Simulation summary

EI fragmentation HfF4(C2H4) + e⁻ → [C2H4]⁺ + HfF4 + 2e⁻ (gas phase)
functional: CCSD(T)//ωB97X-D3(BJ)
remark: not checked against measurements
thermochemical threshold energy at 0 K: 10.79 eV

HfO2 (Pca21), La on Hf's site next to N on O's site, charge 0, at a 4-fold site of O, C1 symmetry, local vibrational mode: the only one, mainly a stretch of O-N
functional: RPBE at r2SCAN's lattice
remark: its lab check passed, but had no case like this; the structure may be metastable in r2SCAN; may lie within the host's longitudinal optical band
harmonic wavenumber: 783 cm-1

(0001) surface of β-Si3N4 bearing 6.0 OH and 6.0 NH per square nanometer, band of the bend of NH bonded to two Si (mixed with the torsion of OH bonded to Si; the lower in wavenumber of 2 such; one mode per cell) at the reacting site before the step O-H* + SiMe3(NMe2) → O-SiMe3* + HNMe2, 1.5 nm² cell
functional: r2SCAN+rVV10
remark: not checked against measurements
infrared intensity (per cell, field normal to the surface): 4.9 km/mol

Nb interstitial in a-Si3N4, mean over cells' lowest sites
functional: HSE06 on r2SCAN geometries
remark: not checked against measurements; a learned potential made the glass; the guest binds to a flaw of the glass in some cells
transition level above valence band (+4/+3): 0.45 eV
transition level above valence band (+3/+2): 0.99 eV
transition level above valence band (+2/+1): 1.80 eV
transition level above valence band (+1/0): 2.36 eV

CH adsorbed on the Al-terminated Ni2Al3(10-11) surface
functional: RPBE//rev-vdW-DF2
remark: the same calculation in rev-vdW-DF2 missed its lab check
formation energy (against CH4(g) and H2(g)): 0.41 eV

α-quartz SiO2(10-10) with 7.6 vicinal silanols per nm², after adsorbing 3.1 HF per nm², reaction HF(g) → HF(surface, split or whole), 1.31 nm² cell
functional: RPBE//r2SCAN+rVV10
remark: not checked against measurements
mean reaction energy (from zero up to this coverage): -0.49 eV
mean reaction energy (from 1.5 per nm² up to this coverage): -0.59 eV

IrSi(011) slab with one Nb atom substituted at the Ir site 0.6 Å below its Si-terminated surface, axes b < a < c
functional: rev-vdW-DF2
height of Nb above the clean surface's top atoms: -0.12 Å
displacement of Nb from the lattice site: 0.48 Å
distance from Nb to the nearest Si: 2.51 Å
distance from Nb to the nearest Ir: 2.62 Å
Bader charge of Nb: 1.02 e
largest displacement of a host atom: 0.26 Å

YF3(010), ligand transfer F* + BCl3 → Cl* + BFCl2, which hands Cl to a top Y atom (originally bonded to 8 F), 1.66 nm² cell
functional: r2SCAN+rVV10
remark: this method missed its lab check on barriers; a lower path may exist; a more strongly bound state lies off this path; the saddle may be that of another motion
overall barrier (largest rise from any state to a later one, desorption included): 0.49 eV

amorphous In-Ga mixed oxide with a molar In-to-Ga ratio of 1:2, Ga atom (bonded to 5 O at 1.90 to 2.00 Å), defect-free, quenched sample 3
functional: r2SCAN
remark: such values missed their lab check; a learned potential made the glass
quadrupole coupling C_Q of ⁷¹Ga: 13.5 MHz
field-gradient asymmetry η: 0.33

amorphous LaAlO3, reaction La-O + HCl → La-Cl + H-O of one molecule with one La-O bond, lowest found in a search over such bonds
functional: r2SCAN on r2SCAN+rVV10 geometries
remark: the same calculation in r2SCAN+rVV10 missed its lab check on reaction energies; a learned potential made the glass; the search is unsure in glasses with a metal
reaction energy (from the free gas and the empty glass, negative if favourable): -1.22 eV

amorphous silicon oxycarbide with 9% C and no H (modelled as Si42C10O64), reaction Si-C + CH3OH → Si-OCH3 + H-C of one molecule with one Si-C bond, at one 2.05 Å bond picked for a low transition state, with the attacked Si bonded to 2 O and 2 C, and the leaving C to 4 Si at angles of 100°, 101° and 113° to the bond
functional: transition-state theory on r2SCAN+rVV10
remark: not checked against measurements; the glass is a bond-switching model; no tunnelling or back reaction
log10 of the prefactor in s⁻¹ (including the zero-point term, 900 °C): 9.8

the aqueous cleavage of the Si-O bond of SiF3-OSiH3 (a cluster model of SiO2) by HF with H3PO4, 3 further explicit waters, etchant at 1 mol/L, its parts already together, associative path
functional: PBE0-D3(BJ)/SMD//B3LYP-D4
remark: this method missed its lab check
Gibbs energy of the first intermediate relative to the separated reactants (adduct, 25 °C): -0.6 kJ/mol

reaction HF + SiF(OH)2(GeH3) → SiF2(OH)2 + GeH4 in aqueous solution, undissociated molecules at 1 mol/L in pure water, no explicit solvent
functional: LC-ωPBE-D3(BJ)/SMD//B3LYP-D4
remark: checked against only a few measurements; the continuum hydrates HF too weakly
Gibbs energy of reaction at 25 °C: -128.6 kJ/mol

zirconium disilicide (Cmcm), diffusion of interstitial C, in the fastest direction, along [001], under 1 bar each of CH4 and H2, as if the solution stayed dilute and no compound formed
functional: r2SCAN + harmonic transition-state theory
remark: not checked against measurements; the barrier within one plane is at rougher settings; one hop wasn't confirmed by a DFT saddle, so a barrier may be higher
log10 of the permeability in atoms/(m s) (100 °C): -37.0
log10 of the permeability in atoms/(m s) (400 °C): -8.2
log10 of the permeability in atoms/(m s) (800 °C): 5.4

dicobalt hexacarbonyl tert-butylacetylene adsorbed on hydroxylated β-Ga2O3(010), with 5.8 terminal OH and 5.8 bridging OH per nm², coverage 0.73 per nm², intact
functional: r2SCAN+rVV10
remark: not checked against measurements
adsorption energy (negative if bound): -1.02 eV

HfO2 in the tetragonal P42/nmc phase with 6.25% tin substitution on the cation sublattice, clamped to the polar phase's (001) plane at 0% biaxial strain, in its own lowest orientation, one quasi-random Hf30Sn2O64 cell
functional: LDA
remark: not checked against measurements; the tetragonal cell is distorted, and is tetragonal only on average
mean optical permittivity: 5.12

InAl3P4 (indium aluminum phosphide) (P-43m), interstitial Pd (Pd_i), an ordered alloy
functional: DD-RSH-CAM
remark: a lower state may be missing; less sure for a partly filled d or f shell; this method missed its lab check
transition level above valence band (+1/0): 0.25 eV
transition level below conduction band (+1/0): 2.30 eV

third transition state in the aqueous cleavage of the B-O bond of B(OH)2-OPO(OH)2 (a cluster model of borophosphosilicate glass) by H3PO4, 3 further explicit waters, etchant at 1 mol/L, associative path; at this point: B-O breaks and H transfer
functional: ωB97M-V/SMD//B3LYP-D4
B-O Wiberg bond order (bond to the leaving group): 0.29
intrinsic atomic orbital charge on the central B: 0.92 e
intrinsic atomic orbital charge on the leaving O: -0.95 e

diplatinum silicide (I4/mmm), in tension along [100], other stresses relaxed
functional: r2SCAN
volume change (at 1% tensile strain): 0.2 %
volume change (at 2.5% tensile strain): 0.5 %
volume change (at 5% tensile strain): 1.2 %
volume change (at 7.5% tensile strain): 2.0 %
volume change (at 8.8% tensile strain): 2.4 %
volume change (at 9.4% tensile strain): 2.6 %

gas-phase reaction Hf(CH3)2Cp2 + SiCl(OSiH3)3 → Hf(CH3)2CpCl + Si(OSiH3)3(cyclo[CHCHCHCHCH]), second reactant: a molecular model of a chloride; surface modeled: silica
functional: transition-state theory with Eckart tunneling on ωB97M-V//ωB97X-D3(BJ)
remark: not checked against measurements
log10 of the rate constant in cm³ molecule⁻¹ s⁻¹ (100 °C, high-pressure limit): -38.5
log10 of the rate constant in cm³ molecule⁻¹ s⁻¹ (200 °C, high-pressure limit): -34.1
log10 of the rate constant in cm³ molecule⁻¹ s⁻¹ (300 °C, high-pressure limit): -31.1
log10 of the rate constant in cm³ molecule⁻¹ s⁻¹ (400 °C, high-pressure limit): -29.1

aluminum nitride, Al-site Zr (Zr_Al), charge -1, spin 1, about C3v symmetry, nucleus: Al with 4 N at 1.83 to 1.90 Å, 3.2 Å from the atom with the most spin, mean of 6 alike
functional: PBEsol on HSE06 geometries
remark: the isotropic part lacks core polarization
isotropic ²⁷Al hyperfine coupling a: 10.6 MHz
axial ²⁷Al hyperfine coupling b (A∥ = a + 2b): 0.55 MHz

molecular N2 interstitial defect in amorphous InGaO (In/Ga = 1/5), mean over sites beside voids
functional: DD-PBE0 + transition-state theory with r2SCAN prefactors
remark: a learned potential made the glass; not checked against measurements; a lower hop is often missed; one hop doesn't show how mobile it is
log10 of the lowest-barrier hop's rate per second (charge 0, N2 moves to another place, at 100 °C): -15.0
log10 of the lowest-barrier hop's rate per second (charge 0, N2 moves to another place, at 250 °C): -7.2
log10 of the lowest-barrier hop's rate per second (charge 0, N2 moves to another place, at 400 °C): -2.9

molybdenum disilicide (I4/mmm), interstitial H (H_i), most stable site, H next to 2 Si and 2 Mo
functional: r2SCAN
shortest H-Si distance: 1.80 Å
shortest H-Mo distance: 1.84 Å
distance of H from the nearest ideal Si site: 1.65 Å

gas-phase dissociation PtCl2(tmeda)⁻ (in loosely held pieces) → PtCl(tmeda)⁻ (rearranged) + Cl, tmeda: tetramethylethylenediamine
functional: ωB97M-V//ωB97X-D3(BJ)
remark: not checked against measurements
dissociation energy at 0 K: 3.69 eV

intermediate in the aqueous cleavage of the Si-O bond of Si(CH3)2-O in the ring Si(CH3)2O(SiH2O)3 (a cluster model of a low-k organosilicate) by HF, 3 further explicit waters, etchant at 1 mol/L, associative path; at this point: adduct
functional: B3LYP-D4/C-PCM
Si-O distance (bond to the leaving group): 1.736 Å
Si-F distance (new bond): 1.866 Å
angle between the new bond and the bond to the leaving group: 85 degrees

reaction Rh(C2H4)2(acac)* → Rh(CH3C(O)CHC(CH2)O)(C2H4)2* + H* on Rh(211) precovered with 5.6 CH3 per nm², 1.78 nm² cell, acac: acetylacetonate
functional: harmonic transition-state theory on RPBE//rev-vdW-DF2
remark: may be too fast, as any rise to the separated fragments isn't counted; the reactant is unbound in this method, so this means little
log10 of the forward rate constant in s⁻¹ (200 °C): 2.9
log10 of the forward rate constant in s⁻¹ (300 °C): 4.6
log10 of the forward rate constant in s⁻¹ (400 °C): 5.7

pristine W(110), one impact of a neutral 50 eV Ar atom, incident at 30° from the normal, on a line that passes 1.73 Å from W at the top and 0.96 Å from W at the top, slab at 0 K, depths below the host's highest atom, negative above it
functional: r2SCAN molecular dynamics
remark: one trajectory, not a mean
depth of the projectile (at 26.8 fs): -0.90 Å
depth of the projectile (at 29.2 fs): -0.73 Å
depth of the projectile (at 43 fs): -0.92 Å
depth of the projectile (at 57.1 fs): -1.90 Å
depth of the projectile (at 77 fs): -3.53 Å
depth of the projectile (at 90.1 fs): -4.62 Å

gas-phase dissociative ionization e⁻ + Y(NHMe)3 → Y(NHMe)2⁺ + NHMe + 2 e⁻
functional: PBE0-D3(BJ)//ωB97X-D3(BJ)
remark: not checked against measurements
thermochemical threshold energy at 0 K: 8.90 eV

Mo((CH3)3CN)2(N(CH3)2)2* → Mo((CH3)3CN)2(CH3NCH2)(N(CH3)2)* + H* step on Mo(110) with a preadsorbed CO layer of 9.1 nm⁻², 1.75 nm² cell
functional: optB88-vdW//rev-vdW-DF2
remark: the same calculation in rev-vdW-DF2 missed its lab check on clean surfaces' barriers; any barrier to entering the layer is left out
energy of the transition state relative to the gas-phase reactant: -1.03 eV

N vacancy near the Si3N4/polar-GaN interfaces, 1.8 Å into the amorphous Si3N4 from interface 2, the N face, (000-1), of GaN against Si3N4, at a site bonded to 3 Si
functional: r2SCAN
remark: one site in one model; the same calculation in HSE06 missed its lab check
transition level above valence band of GaN (+2/+1): 1.05 eV
transition level above valence band of GaN (+1/-1): 1.85 eV

SiH3SiH2SiH2 adsorbed on Si-terminated NiSi2(111) precovered with 15.6 Ni per nm², 1.15 nm² cell
functional: rev-vdW-DF2
remark: an adsorbate has partly split; an adsorbed state may be short-lived
net Bader charge on the adsorbate: 0.35 e
work function change on adsorption: -0.11 eV
highest harmonic wavenumber of the adsorbate: 2129 cm-1

HZO (Pc), C–Ta defect pair (C_O–Ta_Hf), polar orthorhombic phase, Hf and Zr in alternate (001) planes, charge 0, spin 1/2, on the O site with 2 Hf and 1 Zr at a mean 2.11 Å, about C1 symmetry, nucleus: Hf with 6 O at 2.05 to 2.25 Å and 1 C at 2.23 Å, 2.23 Å from the atom with the most spin
functional: DD-PBE0 on HSE06 geometries
remark: this charge is never the stable one
net spin on the atom (in its Voronoi cell): 0.005 electrons